With r2SCAN+rVV10//rev-vdW-DF2, we obtain for the reaction dmpd* + O* → CH3C(CH)CHC(CH2)CH3* + OH* on Ru(10-15) (dmpd: 2,4-dimethylpentadienyl) (remark: the same calculation in rev-vdW-DF2 missed its lab check) an E_a relative to separately adsorbed reactants of 2.01 eV.

With optB88-vdW//rev-vdW-DF2, we obtain for adsorbed BF + adsorbed H → adsorbed HF + adsorbed B over Mo(110) (remark: the same calculation in rev-vdW-DF2 missed its lab check; only an estimate, as no saddle converged) an E_a relative to separately adsorbed reactants of 2.65 eV.